We ran a collision-limit estimate on ωB97M(2)//PBE0-D3(BJ) on the gas-phase reaction VCl4 → VCl3 + Cl (remark: not checked against measurements) and found that its log10 of an upper bound on the high-pressure rate constant in s⁻¹ (200 °C) is -17.6, its log10 of an upper bound on the high-pressure rate constant in s⁻¹ (300 °C) is -11.5 and its log10 of an upper bound on the high-pressure rate constant in s⁻¹ (400 °C) is -7.2.
We ran a collision-limit estimate on ωB97M-V//PBE0-D3(BJ) on the gas-phase reaction MgCl(NHtBu) → MgCl + NHtBu (remark: not checked against measurements) and found that its log10 of an upper bound on the high-pressure rate constant in s⁻¹ (200 °C) is -17.7, its log10 of an upper bound on the high-pressure rate constant in s⁻¹ (300 °C) is -11.3 and its log10 of an upper bound on the high-pressure rate constant in s⁻¹ (400 °C) is -6.9.